Simulation summary

Q: What does ωB97M-V//ωB97X-D3(BJ) give for gaseous SnF4(PH3) (name: tetrafluoro(phosphine)tin)?
A: The Sn-centred 5s character of the orbital holding the additional electron in the fragmented anion is 43 %, the F-centred 2p character of the orbital holding the additional electron in the fragmented anion is 33 %, the Sn-centred 5p character of the orbital holding the additional electron in the fragmented anion is 18 %, the excess-electron orbital weight outside the occupied shells of the isolated atoms (dissociated anion) is 5 % and the RMS radius of the excess-electron orbital in the fragmented anion is 1.8 Å.

Q: What does ωB97M-V//ωB97X-D3(BJ) give for gaseous SnF4(AsH3) (name: (arsine)tetrafluorotin)?
A: The Sn-centred 5s character of the orbital holding the additional electron in the fragmented anion is 43 %, the F-centred 2p character of the orbital holding the additional electron in the fragmented anion is 32 %, the Sn-centred 5p character of the orbital holding the additional electron in the fragmented anion is 17 %, the excess-electron orbital weight outside the occupied shells of the isolated atoms (dissociated anion) is 6 % and the RMS radius of the excess-electron orbital in the fragmented anion is 1.8 Å.